Calculated properties

Al(CH3CH(CH2)CH3)(acac) adsorbed on Al/Ir-terminated IrAl(110), acac: acetylacetonate by r²SCAN+rVV10//rev-vdW-DF2 (remark: the same calculation in rev-vdW-DF2 missed its lab check) → formation energy (against Al(s), CH4(g), H2O(g) and H2(g)) 4.05 eV
Ni2Si (Pnma), (100) surface, outer planes as cut: Ni/Ni/Ni/Ni at depths of 0.0/0.6/1.1/1.7 Å, axes: 5.0 × 3.7 × 7.0 Å by RPBE//rev-vdW-DF2 (remark: not checked against measurements) → work function 4.34 eV [experimental value: Ni2Si (Pnma): work function 4.94 eV]